| Crystal | Case | Method | Remark | log10 of the backward rate constant in s⁻¹, including ZPE correction, at 125 °C | log10 of the backward rate constant in s⁻¹, including ZPE correction, at 400 °C |
|---|---|---|---|---|---|
| a C dangling bond (backed by three Si) near the interface of nitrided SiO2 on the polar faces of 4H-SiC | 0.9 Å into the 4H-SiC from interface 2, the C face, (000-1), of 4H-SiC against nitrided SiO2, total charge 0, reaction: C• + H2 → C-H + H | LC-ωPBE + transition-state theory with a kT/h prefactor | one path at one site in one model; the same calculation in HSE06 missed its lab check | 10.7 | 11.8 |
| V_O near the Al₂O₃/Al₀.₂₅Ga₀.₇₅N(0001) interface | 0.8 Å into the amorphous Al2O3 from interface 1, the Ga face, (0001), of Al0.25Ga0.75N against Al2O3, total charge 0, reaction: the O vacancy + H2 → 2 H on its cations | r2SCAN+rVV10 + transition-state theory with a kT/h prefactor | one path at one site in one model; an end point may not be fully relaxed; more than one step, with one saddle converged; the path dips below its end; the products have a lower arrangement; not checked against measurements | 3.5 | 7.6 |
| host-network oxygen near the interface of a-InGaZnO₄ covered by a-SiO₂ | 4.3 Å into the amorphous InGaZnO4 from interface 2, total charge +1, reaction: O-H → H on another O, sought towards the channel's middle | HSE06 + transition-state theory with a kT/h prefactor | one path at one site in one model; the products have a lower arrangement; not checked against measurements | 8.2 | 10.4 |
| oxygen vacancy (V_O) close to the interface between amorphous HfO₂ and amorphous SiO₂ | 2.0 Å into the amorphous HfO2 from interface 1, total charge +1, reaction: H in the O vacancy → the vacancy + H on a nearby anion | HSE06 + transition-state theory with a kT/h prefactor | one path at one site in one model; the products have a lower arrangement; not checked against measurements | 10.0 | 11.4 |
| host-network oxygen near the interface of a-InGa₃Zn₂O₈ covered by a-Al₂O₃ | 4.0 Å into the amorphous InGa3Zn2O8 from interface 1, total charge +1, reaction: O-H → H on another O, sought towards the channel's middle | HISS + transition-state theory with a kT/h prefactor | one path at one site in one model; the products have a lower arrangement; not checked against measurements | 4.4 | 8.1 |
| Si(001)/SiO₂ interface | Si dangling bond (backed by three Si, a model of the Pb1 centre) near the interface, 0.6 Å into the Si from interface 2, total charge 0, reaction: Si-H + H2O → Si-OH + H2 | HISS + transition-state theory with a kT/h prefactor | one path at one site in one model; the products have a lower arrangement; not checked against measurements | -7.8 | 0.9 |
| a Si dangling bond (backed by one Ge, one O and one Si) near the interface of HfO2/SiO2 on Si0.75Ge0.25(001) strained to Si | 0.6 Å into the Si0.75Ge0.25 from interface 1, the upper (001) face of Si0.75Ge0.25 against SiO2, total charge 0, reaction: Si-H + H2O → Si-OH + H2 | HSE06 + transition-state theory with a kT/h prefactor | one path at one site in one model; the products have a lower arrangement; not checked against measurements | -8.0 | 0.8 |
| oxygen vacancy (V_O) close to the interface between amorphous Al₂O₃ and amorphous In₃GaZn₂O₈ | 0.6 Å into the amorphous In3GaZn2O8 from interface 2, total charge +1, reaction: H in the O vacancy → the vacancy + H on a nearby anion | HSE06 + transition-state theory with a kT/h prefactor | one path at one site in one model; the products have a lower arrangement; not checked against measurements | 5.8 | 8.9 |
| threefold-coordinated Ga with a dangling bond, bonded to two As and one O, near the interface of Al₂O₃ on the cation-terminated In₀.₅Ga₀.₅As(001) surface | 0.5 Å into the In0.5Ga0.5As from interface 1, the upper cation-terminated (001) face of In0.5Ga0.5As against Al2O3, total charge +1, reaction: Ga-H → bare Ga + H in a nearby bond | HISS + transition-state theory with a kT/h prefactor | one path at one site in one model; the bonds that change differ from those named; a higher saddle may be missing; not checked against measurements | 0.1 | 5.5 |
| N DB with two Si back bonds and one Ga back bond near the Si₃N₄/Al₀.₂₅Ga₀.₇₅N interfaces on the polar faces | 1.1 Å into the amorphous Si3N4 from interface 1, the metal face, (0001), of Al0.25Ga0.75N against Si3N4, total charge 0, reaction: N-H + H′2 → N-H′ + HH′ | RPBE + transition-state theory with a kT/h prefactor | one path at one site in one model; an end point may not be fully relaxed; more than one step, with one saddle converged; not checked against measurements | -7.8 | 0.9 |
| Ga dangling bond back-bonded to three N atoms near the interface of SiO₂ on the polar faces of Al₀.₂₅Ga₀.₇₅N | 0.6 Å into the Al0.25Ga0.75N from interface 1, the metal face, (0001), of Al0.25Ga0.75N against SiO2, total charge 0, reaction: among the atoms of Ga• + HF, a step that breaks O-H and forms O-H | r2SCAN + transition-state theory with a kT/h prefactor | one path at one site in one model; a more direct path may be much lower; more than one step, with one saddle converged; not checked against measurements | 8.2 | 10.4 |
| a regular Si-Si bond near the interface of SiO2 on Si0.75Ge0.25(001) strained to Si | 1.6 Å into the Si0.75Ge0.25 from interface 1, total charge 0, reaction: Si-Si + H2 → Si-H + H-Si | RPBE + transition-state theory with a kT/h prefactor | one path at one site in one model; not checked against measurements | -2.9 | 3.8 |